Computed values

We ran MACE-MPA-0 (machine-learned potential) on Be5STe4 (Imm2) and found that its formation energy per atom is -0.5 eV per atom.
When Zr2Se (P-3m1) is calculated with mBEEF, the formation energy per atom is -0.9 eV per atom.